Q: What does r²SCAN+U give for FeCo$_{3}$MgO$_{8}$ (space group C2/m)?
A: The ratio of bulk modulus to shear modulus is 1.68, the longitudinal sound velocity v$_{L}$ is 6.72 km/s, the transverse speed of sound is 3.87 km/s, the average elastic wave velocity v$_{m}$ is 4.30 km/s, the Debye characteristic temperature is 584 K and the minimum lattice thermal conductivity κ$_{min}$ is 1.7 W/m-K.

Q: What does DFT (r2SCAN) give for Li$_{7}$AsN$_{4}$ (space group P4$_{2}$/nmc)?
A: The electron density-of-states effective mass is 0.53 m₀, the conduction-band effective DOS at 300 K is 9.8e+18 per cm³, the gap to the next-higher conduction band is 0.15 eV, the effective mass (holes) is 1.8 m₀, the hole DOS effective mass is 2.0 m₀ and the 300 K effective density of valence-band states N$_{V}$ is 7.2e+19 per cm³.

Q: What does r²SCAN+rVV10 give for GaGeI (space group Cmcm)?
A: The ΔE$_{hull}$ is 0.0 meV/atom, the cohesive energy per atom is 3.13 eV/atom, the calculated density is 4.98 g/cm³ and the ΔE$_{f}$ with SOC is -0.270 eV/atom.

Task: estimate the DFT (r2SCAN) result for WBi$_{2}$O$_{6}$ (space group C2/m).
Answer: m$_{e}$* along b 1.2 m₀, electron effective mass along [001] 2.2 m₀ and electron effective mass perpendicular to the bc plane 8.1 m₀

Task: estimate the r²SCAN+rVV10 result for USc$_{3}$Tl$_{3}$Se$_{8}$ (space group R-3m).
Answer: electron mass m* in the basal (ab) plane 4.8 m₀

Q: What does DFT (r2SCAN) give for Pd$_{20}$La$_{3}$Ge$_{6}$ (space group Fm-3m)?
A: The bare conduction-electron plasma energy E$_{p}$ is 3.05 eV, the lowest plasmon energy ħω_pl is 21.70 eV, the LSPR quality factor −ε′/ε″ (λ = 633 nm) is 0.15, the total solar absorptance of an opaque surface is 45 %, the luminous transmittance of a 10 nm thick film is 34 % and the ⟨ε$_{2}$^inter⟩ (800–2500 nm) is 33.

Q: What does DFT (r2SCAN) give for NbInBaO$_{5}$ (space group C2/c)?
A: The energy separation between the two highest valence bands is 0.18 eV.

Q: What does r²SCAN+rVV10 give for Pd$_{3}$Te$_{4}$ (space group Fd-3m)?
A: The shortest Pd–Te bond length is 2.61 Å.

Task: estimate the r²SCAN+U result for CeNaRb$_{2}$Br$_{6}$ (space group P2$_{1}$/c).
Answer: electric field gradient V$_{zz}$ at Rb -1.22 ×10²¹ V/m², rubidium electric field gradient (EFG) asymmetry parameter 0.20, size of the Rb NMR quadrupolar coupling C$_{Q}$ 3.93 MHz, highest nuclear quadrupole resonance frequency of rubidium 1.98 MHz, electric field gradient V$_{zz}$ at Na -0.134 ×10²¹ V/m² and sodium electric field gradient (EFG) asymmetry parameter 0.87

Task: estimate the hybrid DFT (HSE06) result for ThInNS$_{2}$ (space group P4/nmm).
Answer: calculated energy band gap 1.19 eV

Task: estimate the r²SCAN+rVV10 result for double perovskite InAgCs$_{2}$Br$_{6}$.
Answer: shortest In–Br bond length 2.69 Å, shortest Ag–Br bond length 2.79 Å and shortest Cs–Br bond length 3.88 Å

Task: estimate the DFT (r2SCAN) result for Ag2PbTiF8 (space group No. 10).
Answer: number of electrons in occupied 4d states per Ag atom 9.9, band center ε_4d − E$_{VBM}$ of occupied Ag states -0.99 eV, number of electrons in occupied 6s states per Pb atom 1.9, band center ε_6s − E$_{VBM}$ of occupied Pb states -5.93 eV, number of electrons in occupied 6p states per Pb atom 0.6 and band center ε_6p − E$_{VBM}$ of occupied Pb states -4.50 eV

Task: estimate the DFT (r2SCAN) result for PaCe$_{4}$O$_{10}$ (space group I4/mmm).
Answer: CIE L* 53, CIELAB a* 1, colour coordinate b* -9 and chroma in the CIE L*a*b* colour space 9

Task: estimate the r²SCAN+rVV10 result for MgRu2O8 (space group P1).
Answer: volume magnetization μ$_{0M}$ 0.13 T

Task: estimate the r²SCAN+U result for CoZn$_{2}$Cs$_{3}$F$_{9}$ (space group R-3m).
Answer: shortest Zn–F bond length 2.04 Å, shortest Co–F bond length 2.05 Å and shortest Cs–F bond length 3.09 Å

Q: What does DFT (r2SCAN) give for Ta$_{5}$B$_{2}$P (space group I4/mcm)?
A: The C$_{11}$ is 525 GPa, the C$_{12}$ is 134 GPa, the C$_{13}$ is 152 GPa, the C$_{33}$ is 478 GPa, the C$_{44}$ is 200 GPa and the C$_{66}$ is 163 GPa.